1. GaAsO3 [Cm]: r2SCAN meta-GGA ε(0) 9.1
2. Rb2NiF6 [Fm-3m]: r2SCAN+U ε(0) 4.6
3. ZnNiF4 [Cmmm]: r2SCAN+U and HSE06 ε(0) 5.9
4. Ag3PtF7 [Cm]: r2SCAN meta-GGA ε(0) 8.8
5. ilmenite-type NaMnCl3: r2SCAN+U and HSE06 ε(0) 6.7
6. TeSe2 [P21]: r2SCAN and r2SCAN+rVV10 ε(0) 16.2
7. SrTb2O4 [Pnma]: r2SCAN meta-GGA ε(0) 20.1
8. BiNb3(PO4)6 [R3]: r2SCAN meta-GGA ε(0) 11.9
9. Li4SeO5 [C2/c]: r2SCAN meta-GGA ε(0) 8.2
10. Ba2PtH6 [Cmce]: r2SCAN meta-GGA ε(0) 13.7
11. PuPO4 [P21/c]: r2SCAN and HSE06 ε(0) 12.2
12. TcO3F [P21/c]: r2SCAN and r2SCAN+rVV10 ε(0) 7.1
13. Co3Fe(PO4)4 [Pm]: r2SCAN+U and HSE06 ε(0) 12.6
14. V5O12 [C2]: r2SCAN+U and HSE06 ε(0) 15.8
15. cotunnite-type EuCl2: r2SCAN+rVV10 and HSE06 ε(0) 10.3
16. ilmenite-type MnGeO3 [R-3]: PBEsol+U ε(0) 13.7
17. Co(O2)F2 [P2/c]: r2SCAN+U+rVV10 and HSE06 ε(0) 3.2
18. C16H12MnN2O4 [P-1]: r2SCAN+rVV10 and HSE06 ε(0) 4.3
19. BaMn2V2O8 [R-3]: r2SCAN+U and HSE06 ε(0) 12.1
20. Zn3In2Te6 [R3]: r2SCAN and r2SCAN+rVV10 ε(0) 11.4
21. Co3MnTe4 [P-43m]: r2SCAN+U and PBEsol+U ε(0) 12.7
22. Zn2GeSiP4 [I-4]: r2SCAN meta-GGA ε(0) 11.7
23. SrZn(SO4)2 [R-3]: r2SCAN meta-GGA ε(0) 9.5
24. AgCoS2 [R-3m]: r2SCAN meta-GGA ε(0) 13.0